Au7 Zn1 (space group Fm-3m, #225), Li-for-Zn substitution, sublattice concentration 1/4 by SCAN+rVV10 → N(E) within ~0.4 eV of E_F 0.301 states/eV per atom
HgSe, neutral Hg vacancy in a sheet, 32-atom cell by HSE03 → electron affinity (EA) 3.87 eV
Ag1 Au1 Cu4 Sn2 (space group Amm2, #38) by GGA-PBEsol → N(E) within ~0.4 eV of E_F 0.266 states/eV per atom
Cl2 Se2 Th1 (space group C2/m, #12), 2D sheet, 1-layer slab by r2SCAN+D3(BJ) → formation enthalpy -1.84 eV atom⁻¹
Ni4 Ti3 Zr1 (space group I4/mmm, #139) by SevenNet-l3i5 (machine-learned potential) → volume per atom 14.4 A^3/atom
LaB4C4 (space group P-6m2) by GGA-PBEsol → calculated band gap E_g 0.00 eV
Ca1 La2 Zn3 (space group P4/mmm, #123) by HSE → calculated band gap E_g 0.00 eV
(010)-oriented Ga5 In1 Mg6 surface (space group C2/m, #12), 19.3 Å slab by LDA → work function 3.68 eV
Ba2 Pt1 Si1 (space group Amm2, #38), Cs-for-Ba substitution (next to 6 Ba, 3 Pt and 4 Si), sublattice concentration 1/16 by HSE (remark: doubtful: it includes the strain energy of another functional's geometry) → substitution energy E_sub 1.21 eV
Ca1 H6 Mg1 Ru1 (space group F-43m, #216), Be-for-Mg substitution, sublattice concentration 1/8 by r²SCAN → lattice constant a 6.939 Å, avg. dopant–NN distance (12 neighbors) 2.375 Å, per-atom volume change ΔV/V_0 1.430 %
Ag3CdBi8S15 (space group P1), middle pair by GGA-PBEsol (remark: doubtful: the reference from which the result counts may be unsound) → energy change ΔE on forming the pair from isolated defects 0.761 eV
Mg1 Rh2 Si2 Zn3 (space group P3m1, #156), As-for-Si substitution (site 1 of 2), sublattice concentration 1/8 by r²SCAN → substitution energy E_sub 0.53 eV
Sc2Ir5P2 (space group P4/mmm) by r2SCAN+SOC → N(E) within ~0.4 eV of E_F 0.349 states/eV per atom
Mg2 O4 Si1 (space group Cmc2₁, #36) by r2SCAN+D3(BJ) → calculated largest gap near E_F 5.746 eV, calculated highest occupied to lowest unoccupied eigenvalue gap 5.746 eV; vs experiment: Mg2 O4 Si1 (forsterite, Pnma): band gap = 8.8 eV (298 K, approximate value)
ZnIn2SnAs4 (space group I-42m), Te substituting for As, 1 in 16 by r²SCAN → lattice constant a 6.041 Å, lattice constant c 12.07 Å, avg. dopant–NN distance (4 neighbors) 2.840 Å, per-atom volume change ΔV/V_0 2.443 %
(010)-oriented Li5 N4 Re1 surface (space group Pmmn, #59), 6.7 Å slab by GGA-PBEsol → ionization potential (IP) 3.98 eV
(100)-oriented Ag1 Cu1 S1 surface (space group Pnma, #62), 11.9 Å slab by GGA-PBEsol → ionization potential (IP) 3.54 eV
As2 Ba1 La1 Ni2 (space group P-3m1, #164), Sn-for-As substitution, sublattice concentration 1/8 by r2SCAN+rVV10 → N(E) within ~0.4 eV of E_F 0.674 states/eV per atom
O1 Y4 (space group Pm-3m, #221) by r²SCAN → lattice constant a 4.964 Å
(101)-oriented Cu1 Ir1 surface (space group P4/nmm, #129), 10.1 Å slab by r²SCAN → surface energy per unit area 2.40 J/m^2
H6 Pt1 Sr2 (space group Cmce, #64) by vdW-DF-cx → calculated min. direct gap 1.389 eV
HfCoSi (space group Pnma), Nb substituting for Hf, 1 in 8 by GGA-PBEsol → substitution energy E_sub 0.34 eV
Ba1 O6 Sc1 Sr1 Ti1 (space group F-43m, #216) by r²SCAN → volume per atom 13.2 A^3/atom
(110)-oriented Ga1 I5 Na4 surface (space group C2/m, #12), 8.6 Å slab by N12 → electron affinity (EA) 2.05 eV